DFT results

hafnium carbodiimide in #15, gap: HSE06, wavelength: 589, thickness: 500
functional: r²SCAN+rVV10 with independent particles and HSE06's gap, at long wavelengths
long-wavelength refractive index (IPA): 2.05
independent-particle birefringence Δn in the long-wavelength limit: 0.806

MgIn2SnP4 in I-4, gap: G0W0, wavelength: 589, thickness: 500
functional: r²SCAN+rVV10 with independent particles and G0W0's gap, at long wavelengths
long-wavelength refractive index (IPA): 2.91
independent-particle birefringence Δn in the long-wavelength limit: 0.005